LDA+U gives the (001) alpha-VAgO₃ surface (t_film = 7.9 Å) an ionization energy of 6.9 eV.

HSE gives the (11-20) surface of RbLaS2 (space group R-3m) (6.4 Å film) an ionization energy of 4.5 eV.

GGA-PBEsol gives the (100) ordered ZnSn₀.₅Si₀.₅As₂ surface (space group No. 121) (t_film = 11.4 Å) an ionization energy of 5.2 eV.

HSE gives the (010) ordered PbCdS₁.₅Te₀.₅ surface (space group No. 8) (t_film = 6.1 Å) an ionization energy of 5.5 eV.

r2SCAN+D4 predicts that the (100) surface of In5P2As3 (space group I-4m2) (6.4 Å film) has an ionization energy of 5.2 eV.

HLE16 predicts that the (010) Al₃Ga₃Sb₂PAs₃ surface (space group No. 8) (t_film = 18.4 Å) has an ionization energy of 6.1 eV.

HSE predicts that the (100) surface of Cd3Hg2S3Se2 (space group C2) (14.1 Å film) has an ionization energy of 6.5 eV.

HSE06+D3(BJ) gives a two-dimensional structure of BiSbSe₃ (space group No. 31) (3 layers thick) (remark: doubtful) an ionization energy of 5.3 eV.

HLE16 gives the (001) PbTe₂ surface (space group No. 205) (t_film = 3.8 Å) an ionization energy of 5.0 eV.

mBEEF predicts that the (11-20) surface of CdGeTeO6 (space group P312) (10.1 Å film) has an ionization energy of 7.7 eV.

HSE gives the (100) NaRbS surface (space group No. 129) (t_film = 7.0 Å) an ionization energy of 4.2 eV.

r²SCAN gives the (11-20) surface of Ba2Zn2SiSn (space group P-6m2) (4.5 Å film) an ionization energy of 3.0 eV.

DFT-LDA predicts that the (100) ordered In₀.₈Al₀.₂P₀.₂As₀.₈ surface (space group No. 119) (t_film = 6.3 Å) has an ionization energy of 5.2 eV.

GGA-PBEsol gives a (001) film of RbNaMgO2 (about 9 Å thick (on the ordered crystal's own axes), with K for the outermost Rb) an ionization energy of 3.7 eV.

GGA-PBEsol predicts that the (100) RbICl surface (space group No. 2) (t_film = 9.1 Å) has an ionization energy of 5.3 eV.

DFT-LDA predicts that the (010) surface of Mg3Se2Te (space group Cc) (13.0 Å film) has an ionization energy of 6.1 eV.

GGA-PBEsol gives the (11-20) PbBaF₆ surface (space group No. 148) (t_film = 3.7 Å) an ionization energy of 9.1 eV.

GGA-PBEsol gives the (010) surface of Ba2PtAs2 (space group C2/m) (4.3 Å film) an ionization energy of 2.7 eV.

MS0 predicts that the (11-20) surface of GaBP2 (space group P3m1) (5.2 Å film) has an ionization energy of 5.5 eV.

rev-vdW-DF2 gives a sheet of Sn2SSe3 (space group R-3m) (1 layer) an ionization energy of 6.3 eV.

HSE gives the (0001) surface of In2Te3 (space group R-3c) (6.7 Å film) an ionization energy of 5.6 eV.

r²SCAN gives the (110) rutile MgF₂ surface (t_film = 9.8 Å) an ionization energy of 9.2 eV.

r2SCAN+rVV10 gives the (100) CoBa₂B₂O₆ surface (space group No. 12) (t_film = 8.3 Å) (remark: not the ground state) an ionization energy of 3.3 eV.

AM05 gives the (100) surface of Ga4NPAs2 (space group I-42m) (10.6 Å film) an ionization energy of 4.6 eV.

HSE predicts that the (001) IrK₂Br₆ surface (space group No. 12) (t_film = 17.8 Å) has an ionization energy of 6.5 eV.

vdW-DF3-opt1 gives the (010) BiCaO₂Cl surface (space group No. 11) (t_film = 6.1 Å) an ionization energy of 5.6 eV.

sX-LDA predicts that a (10-10) film of Rb2NaRhBr6 (about 13 Å thick (on the ordered crystal's own axes), with Tl for the outermost Rb) has an ionization energy of 7.0 eV.

GGA-PBEsol predicts that the (010) IrF₄ surface (space group No. 43) (t_film = 9.5 Å) has an ionization energy of 7.3 eV.

HSE gives a (100) slab of MoCs₂OF₅ (~10 Å thick ({110} of the parent cubic lattice), outermost F replaced by Br) an ionization energy of 6.4 eV.

r²SCAN predicts that the (010) surface of HfVO4 (space group P2/c) (10.2 Å film) has an ionization energy of 5.7 eV.

vdW-DF3-opt2 gives the (001) Ca₂SrTe₃ surface (space group No. 71) (t_film = 13.6 Å) an ionization energy of 4.6 eV.

r2SCAN+SOC predicts that the (110) In₂Ba₃As₄ surface (space group No. 12) (t_film = 12.5 Å) has an ionization energy of 3.8 eV.